Calculated properties

bare Cu(111) vs. a-SiO₂ (4.1 OH/nm²), initial uptake of bis(cyclopentadienyl)cobalt after the inhibitor acetylacetone (enol) (100 Pa; a full layer wherever it stays), gas-phase precursor at a pressure of 10 Pa
functional: transition-state theory on r2SCAN+rVV10 (no better than guessing on published processes)
remark: this method missed its lab check on sticking probabilities; first steps on ideal surfaces, not a film's selectivity; one patch of a glass that a learned potential made; the limits are for a further step that takes 1 s or no time; the slab has a lower form; this approach missed its lab check on selectivity; uptake on Cu(111) is rough
lower limit of the common logarithm of the Cu(111)-to-SiO₂ uptake-rate ratio at 250 °C: -7.5
lower limit of the common logarithm of the Cu(111)-to-SiO₂ uptake-rate ratio at 350 °C: -7.0
upper limit of log10 of the uptake rate on Cu(111) over that on SiO₂ at 250 °C: -5.1
upper limit of log10 of the uptake rate on Cu(111) over that on SiO₂ at 350 °C: -4.1